AlMn<sub>8</sub>Zr<sub>3</sub> (P3m1, no. 156) by DFT-r2SCAN => compression modulus 77 GPa
AuNi<sub>3</sub>Y<sub>2</sub>Ge<sub>4</sub> (P-4m2, no. 115) by DFT-r2SCAN => compression modulus 129 GPa
HoCsSiS<sub>4</sub> (P2<sub>1</sub>2<sub>1</sub>2<sub>1</sub>, no. 19) by r2SCAN+rVV10 => compression modulus 29 GPa
Pb<sub>3</sub>SI<sub>3</sub>Br (P2<sub>1</sub>/m, no. 11) by r2SCAN+rVV10 => compression modulus 23 GPa
AlPtSm (Pnma, no. 62) by DFT-r2SCAN => compression modulus 115 GPa
HfCrCuS<sub>4</sub> (Cm, no. 8) by DFT-r2SCAN => compression modulus 66 GPa
InMgTm (P-62m, no. 189) by DFT-r2SCAN => compression modulus 61 GPa
Ba3SrNb2O9 (P63/m) by DFT-r2SCAN => compression modulus 90 GPa
Al<sub>3</sub>Zn<sub>2</sub>Ba<sub>4</sub> (C2/m, no. 12) by DFT-r2SCAN => compression modulus 24 GPa
Pd<sub>8</sub>Cr<sub>2</sub>Mg (C2/m, no. 12) by DFT-r2SCAN => compression modulus 155 GPa
Cd<sub>3</sub>Y (Fm-3m, no. 225) by DFT-r2SCAN => compression modulus 66 GPa
Sc<sub>6</sub>C<sub>2</sub>AsSe<sub>3</sub> (C2/m, no. 12) by DFT-r2SCAN => compression modulus 105 GPa
Y<sub>5</sub>LaSb<sub>6</sub> (C2/m, no. 12) by r2SCAN+rVV10 => compression modulus 64 GPa
AgAu3Sn3 (R-3) by DFT-r2SCAN => compression modulus 65 GPa
ScNiZnO<sub>4</sub> (C2/c, no. 15) by r2SCAN+U => compression modulus 169 GPa
Sr<sub>2</sub>GeSi (Amm2, no. 38) by DFT-r2SCAN => compression modulus 44 GPa
Sc6UO12 (R-3) by DFT-r2SCAN => compression modulus 169 GPa
Pb<sub>2</sub>B<sub>2</sub>O<sub>5</sub> (P1, no. 1) by DFT-r2SCAN => compression modulus 51 GPa
AuAg<sub>2</sub>Mg<sub>8</sub> (C2/m, no. 12) by DFT-r2SCAN => compression modulus 52 GPa
barium hexafluorophosphate (P1, no. 1) by r2SCAN+rVV10 => compression modulus 20 GPa
Cs2Ti5O11 (C2/m) by DFT-r2SCAN => compression modulus 52 GPa
Al<sub>6</sub>Zr<sub>10</sub>O (P-31m, no. 162) by DFT-r2SCAN => compression modulus 107 GPa
α-PtNa<sub>2</sub>O<sub>3</sub> by DFT-r2SCAN => compression modulus 110 GPa
LaHfIr2Zn (I-4m2) by DFT-r2SCAN => compression modulus 135 GPa
Hf3NbRu4 (Pmmm) by DFT-r2SCAN => compression modulus 218 GPa
AgCuMgY (F-43m, no. 216) by DFT-r2SCAN => compression modulus 73 GPa
FeSbO<sub>2</sub>F<sub>2</sub> (C2/c, no. 15) by r2SCAN+U => compression modulus 70 GPa
Mg2CoF6 (R3) by r2SCAN+U => compression modulus 67 GPa
C<sub>4</sub>H<sub>4</sub>O<sub>4</sub> (Pc, no. 7) by r2SCAN+rVV10 => compression modulus 19 GPa
Zr<sub>3</sub>AlN<sub>2</sub> (P6<sub>3</sub>/mmc, no. 194) by DFT-r2SCAN => compression modulus 177 GPa
indium oxyhydroxide (Pmn2<sub>1</sub>, no. 31) by DFT-r2SCAN => compression modulus 133 GPa
ZnHgTe<sub>2</sub> (Pna2<sub>1</sub>, no. 33) by r2SCAN+rVV10 => compression modulus 47 GPa